[optB88-vdW] Ga2Si2S3O3 [P1] (remark: doubtful: it includes the strain energy of another functional's geometry): formation energy per atom = -1.4 eV per atom
[DFT-HSE06] cubic V4NbTi [F-43m, cubic] (remark: doubtful: it includes the strain energy of another functional's geometry): formation energy per atom = 0.0 eV per atom
[MACE-MPA-0 (machine-learned potential)] trigonal ZnRhTi [P-3m1, trigonal]: formation energy per atom = -0.6 eV per atom
[rVV10] monoclinic Bi2OSe2 [C2/m, monoclinic]: formation energy per atom = -0.7 eV per atom
[SCAN] monoclinic GaCdCuS3 [Cm, monoclinic] (remark: doubtful: it includes the strain energy of another functional's geometry): formation energy per atom = -0.7 eV per atom
[optB88-vdW] monoclinic LuAc3O6 [Cm, monoclinic] (remark: doubtful: it includes the strain energy of another functional's geometry): formation energy per atom = -3.6 eV per atom
[PET-MAD-S 1.6 (machine-learned potential)] SrCa3TeS3 [Amm2]: formation energy per atom = -2.3 eV per atom
[DFT-PBEsol] tetragonal ScLiK2I6 [I4/m, tetragonal]: formation energy per atom = -1.5 eV per atom
[DFT (LDA)] SrAu2Cd [R-3m]: formation energy per atom = -0.5 eV per atom
[DFT (LDA)] trigonal AlGa2PSb2 [P3m1, trigonal] (remark: doubtful: it includes the strain energy of another functional's geometry): formation energy per atom = -0.1 eV per atom
[MACE-MPA-0 (machine-learned potential)] rhombohedral TlNO3 (thallium(I) nitrate) [R3m, rhombohedral] (remark: doubtful: it relaxed to a cell whose proportions differ from the given one's by over 8%): formation energy per atom = -0.8 eV per atom; vs observed: TlNO3 (Pnma): formation enthalpy -244 kJ/mol (298 K)
[TPSS] orthorhombic V2NbTa4 [Cmmm, orthorhombic] (remark: doubtful: it includes the strain energy of another functional's geometry): formation energy per atom = 0.0 eV per atom
[MACE-MPA-0 (machine-learned potential)] trigonal Cu3RbTeSe [P3m1, trigonal]: formation energy per atom = -0.4 eV per atom
[DFT-PBEsol] tetragonal Ga2CdSc3 [P4/mmm, tetragonal]: formation energy per atom = -0.5 eV per atom
[DFT-r2SCAN] trigonal ScAg2CsP2O8 [P-3m1, trigonal]: formation energy per atom = -2.3 eV per atom
[rSCAN] orthorhombic In2Tl3P3S3 [Pmm2, orthorhombic] (remark: doubtful: it includes the strain energy of another functional's geometry): formation energy per atom = -0.2 eV per atom
[BLYP] cubic FeLaSr2O6 [Fm-3m, cubic] (remark: not the ground state): formation energy per atom = -2.7 eV per atom
[PET-MAD-S 1.6 (machine-learned potential)] tetragonal ordered In0.8Al0.2Sb [I-4, tetragonal]: formation energy per atom = -0.2 eV per atom
[DFT-HSE06] TlPF6 [R-3]: formation energy per atom = -2.6 eV per atom
[PET-OMAD-S (machine-learned potential)] tetragonal Mg4CaGe3 [P4/mmm, tetragonal]: formation energy per atom = -0.4 eV per atom
[DFT-PBEsol] orthorhombic ZnBeSe2 [Pmc21, orthorhombic]: formation energy per atom = -0.7 eV per atom
[DFT-HSE06] γ-TaNO (remark: doubtful: it includes the strain energy of another functional's geometry): formation energy per atom = -2.0 eV per atom
[MACE-MPA-0+D3(BJ) (machine-learned potential)] rhombohedral SbAlSe3 [R3m, rhombohedral]: formation energy per atom = -0.5 eV per atom
[PET-OMAD-S (machine-learned potential)] trigonal Pb5CdSe3Te3 [P3m1, trigonal]: formation energy per atom = -0.3 eV per atom
[DFT-r2SCAN] hexagonal AlYCd [P63/mmc, hexagonal]: formation energy per atom = -0.4 eV per atom
[DFT-HSE06] Pd2B [P63/mmc]: formation energy per atom = -0.2 eV per atom
[MACE-MPA-0+D3(BJ) (machine-learned potential)] monoclinic La3SrBa2N3O3 [Cm, monoclinic]: formation energy per atom = -2.1 eV per atom
[DFT-PBEsol] orthorhombic ordered PbS0.25Se0.5Te0.25 [Cmmm, orthorhombic]: formation energy per atom = -0.5 eV per atom
[PET-MAD-S 1.6 (machine-learned potential)] cubic TiW [Fd-3m, cubic]: formation energy per atom = -0.1 eV per atom
[optPBE-vdW] monoclinic ordered InTe0.25Se0.5S0.25 [Cm, monoclinic]: formation energy per atom = -0.5 eV per atom
[DFT-r2SCAN] rhombohedral Y2SeH4 [R-3m, rhombohedral]: formation energy per atom = -1.1 eV per atom
[r2SCAN+SOC] rhombohedral Nb3Ta2TiC3 [R3, rhombohedral]: formation energy per atom = -0.7 eV per atom